Computed values

cubic perovskite KOsO3 was studied in harmonic phonons (r²SCAN, with PBEsol+U's Born charges), where its lowest optical phonon at Γ (negative if imaginary) by r2SCAN equals 191 cm⁻¹, its highest phonon at Γ without the LO shift by r2SCAN equals 582 cm⁻¹, its lowest phonon among the waves that double the cell (negative if imaginary) by r2SCAN equals 113 cm⁻¹, its most imaginary phonon (negative, or 0 if there is none) by r2SCAN equals 0 cm⁻¹, its top of the phonon spectrum by r2SCAN equals 811 cm⁻¹ and its mean phonon frequency by r2SCAN equals 341 cm⁻¹.
the beryllium tantalum oxide BeTa2O6 (P4_2/mnm) was studied in r²SCAN, harmonic, where its lowest optical phonon at Γ (negative if imaginary) by r2SCAN equals -328 cm⁻¹, its highest phonon at Γ without the LO shift by r2SCAN equals 891 cm⁻¹, its lowest phonon among the waves that double the cell (negative if imaginary) by r2SCAN equals -327 cm⁻¹, its most imaginary phonon (negative, or 0 if there is none) by r2SCAN equals -328 cm⁻¹ and its top of the phonon spectrum by r2SCAN equals 891 cm⁻¹.
Within r²SCAN, harmonic, Nb2CH (P3m1) is found to have a lowest optical phonon at Γ (negative if imaginary) by r2SCAN of 181 cm⁻¹, a highest phonon at Γ without the LO shift by r2SCAN of 1533 cm⁻¹, a lowest phonon among the waves that double the cell (negative if imaginary) by r2SCAN of 71 cm⁻¹, a most imaginary phonon (negative, or 0 if there is none) by r2SCAN of 0 cm⁻¹, a top of the phonon spectrum by r2SCAN of 1542 cm⁻¹ and a mean phonon frequency by r2SCAN of 564 cm⁻¹.
Within r²SCAN+rVV10, harmonic, Pb3Bi2Te6 (C2/m) is found to have a lowest optical phonon at Γ (negative if imaginary) by r2SCAN of 23 cm⁻¹, a highest phonon at Γ without the LO shift by r2SCAN of 118 cm⁻¹, a lowest phonon among the waves that double the cell (negative if imaginary) by r2SCAN of 20 cm⁻¹ and a top of the phonon spectrum by r2SCAN of 130 cm⁻¹.